DFT results

Crystal	Symmetry	Case	Method	Remark	Result	experiment
stannite Cu2HgGeS4(001) surface	-	-	DFT (r2SCAN)	-	ionization potential (IP) 5.07 eV	-
aluminum hafnium nitride AlHf4N3	No. 194	-	DFT (r2SCAN)	-	average volume per atom 13.6 Å³ per atom	-
ZnAl2GeN4	No. 31	temperature: 300	DFT (r2SCAN)	-	κph ∥ c (300 K, BTE, r2SCAN) 75.26 W m⁻¹ K⁻¹	-
magnesium orthovanadate (Mg3V2O8)	No. 64	-	r²SCAN+U	-	density 3.51 g/cm³; energy above the convex hull of competing phases -28 meV per atom	density = 3.473 g/cm³ (orthorhombic, calculated crystallographic density)
BGGS (BaGa2GeS6)	No. 1	-	r²SCAN with independent particles and HSE06's gap, where absorption reaches 1 per μm	by direct transitions alone, 0.09 eV above the indirect gap	absorption onset (α = 1 μm⁻¹) 3.99 eV	-
CdAsP	I212121	-	DFT (r2SCAN)	-	total magnetic moment per atom 0.00 μB per atom	-
magnesium scandium chromium selenide Mg2ScCr3Se8	No. 166	-	DFT (r2SCAN)	-	density 4.60 g/cm³; energy above the convex hull of competing phases 21 meV per atom; cohesive energy 3.94 eV atom⁻¹	-
tetragonal dimanganese boride(111) surface	No. 140	-	DFT (r2SCAN)	-	E_surf 2.75 J/m2	-
LaSiTe3	No. 14	temperature: 60	DFT (r2SCAN)	-	κph ∥ c (60 K, BTE, r2SCAN) 4.04 W m⁻¹ K⁻¹	-
zinc molybdenum oxide ZnMoO2	No. 12	carriers: both	hybrid DFT (HSE06)	without spin-orbit coupling	smallest HSE06-calculated vertical energy distance from the hole band to the next band near the VB edge 0.05 eV; averaged effective mass of the heavier carrier type with the HSE06 hybrid functional 1.372 m_e	-
Ni-Cu-Zn compound NiCu2Zn	No. 123	start: r²SCAN	G0W0@r²SCAN	-	G0W0 quasiparticle weight at the Fermi level (r2SCAN starting point) 0.66; G0W0/r2SCAN relative band narrowing at EF 23 %; occupied bandwidth from G₀W₀ on top of r²SCAN 10.65 eV	-
cobalt dioxide (CoO2)	No. 12	-	r²SCAN+U	-	maximum magnetic moment on an individual atom 0.88 μ_B; μ0M 0.00 T; energy of the lowest non-ferromagnetic order relative to the ferromagnetic state -11 meV per magnetic atom	-
BiSbSeBr	R-3m	-	DFT (r2SCAN)	-	ΔEf -0.46 eV atom⁻¹	-
ZnBeSi2N4	No. 82	-	Boltzmann equation in r²SCAN	-	ratio of coherence conductivity κc to total lattice thermal conductivity κL at 300 K (BTE with the r2SCAN functional) 0.23 %; highest-to-lowest directional ratio of lattice thermal conductivity κl at 300 K obtained by solving the BTE with r2SCAN force constants 1.25; lowest directional κL at 300 K (r2SCAN) 48.9 W m⁻¹ K⁻¹; average phonon broadening relative to mode frequency at 300 K from the BTE with the r2SCAN functional 0.35 %; orientation-averaged phonon thermal conductivity at 300 K from r²SCAN Boltzmann transport calculations 53.00 W m⁻¹ K⁻¹	-
Ag2CuSbS4	No. 82	temperature: 300	hybrid DFT (HSE06)	-	κL,c (300 K, BTE, HSE06) 0.81 W m⁻¹ K⁻¹	-
gadolinium tungstate (Gd2W3O12)	No. 60	-	HSE06, on the structure from r²SCAN+U	-	high-frequency dielectric constant 2.59	-
Ba-Au-Sn compound BaAuSn3	No. 107	-	DFT (r2SCAN)	-	modulus of rigidity 22 GPa; modulus of elasticity in tension 59 GPa	-
inverse perovskite Ba3PbO	-	-	r²SCAN+rVV10, with independent particles	-	optical constant k of the film at 248 nm 1.85; film n at 248 nm 1.19	-
tin monotelluride (SnTe)	No. 62	-	G0W0@r²SCAN	-	G0W0 Fermi surface complexity factor for electrons 7; minimum eigenvalue of the G0W0 electron effective mass tensor 0.07 m_e; electron effective mass m* from one-shot GW along the axis of largest mass 1.72 m_e; assured Fermi surface complexity factor for electrons from G0W0 7; assured electron density-of-states effective mass (G0W0) 0.69 m_e	-
strontium tungsten oxide SrW4O12	No. 229	-	Boltzmann equation in r²SCAN+rVV10	-	ratio of coherence conductivity κc to total lattice thermal conductivity κL at 300 K (BTE with the r2SCAN functional) 4.96 %; average phonon broadening relative to mode frequency at 300 K from the BTE with the r2SCAN functional 1.37 %	-
β-NaFeO2-type lithium gallium sulfide	-	temperature: 300, mass of: Li, mass: 63.5	Boltzmann equation in r²SCAN, with Li's mass set to 63.5	-	Tr(κph)/3 at T = 300 K from the phonon Boltzmann equation at the r2SCAN level, with one atomic species assigned a different mass 6.37 W m⁻¹ K⁻¹; lattice thermal conductivity along the most conductive direction at 300 K (BTE, r2SCAN, atomic mass of one element changed) 6.86 W m⁻¹ K⁻¹; smallest principal component of the lattice thermal conductivity tensor at 300 K from the Boltzmann transport equation with r²SCAN and a modified mass for one element 6.01 W m⁻¹ K⁻¹; lattice thermal conductivity anisotropy κ_max/κ_min at 300 K with one element's mass changed (BTE, r2SCAN) 1.14; κ_lat (avg., isotopically pure, 300 K, r2SCAN-BTE, mass of one element modified) 6.54 W m⁻¹ K⁻¹; average frequency-normalised phonon broadening at 300 K from Boltzmann transport in r2SCAN with a modified mass for one element 1.54 %	-
Cu4GeS4	No. 14	-	hybrid DFT (HSE06)	-	calculated minimum direct band gap 1.38 eV	-
Cd2UO5	C2/c	-	DFT (r2SCAN)	-	density 7.70 g/cm³; energy above the convex hull of competing phases 22 meV per atom; cohesive energy 5.01 eV atom⁻¹	-
yttrium molybdenum oxide YMoO3	No. 62	-	r²SCAN+U, from the elastic constants	-	vL (polycrystal) 6.70 km s⁻¹; S-wave velocity VS of the polycrystalline aggregate 3.38 km s⁻¹; ΘD (elastic) 483 K	-